Calculated properties

IGZO (InGaZnO₄) in P2/m, O–Si defect pair (Oᵢ–Si_Ga), Ga and Zn ordered in rows, charge 0, spin 1/2, about C1 symmetry, nucleus: O with 1 Si at 1.70 Å and 1 Ga at 1.83 Å, 2.02 Å from the atom with the most spin by HSE06 (remark: this charge is never the stable one) -> net p spin on the atom (in its PAW sphere) 0.367 electrons